Computed values

With r²SCAN+rVV10, harmonic, we obtain for Sc5GeTe5 (C2/m, #12) a 1D u_rms(Te) at 298 K (r2SCAN+rVV10) of 0.0929 Å.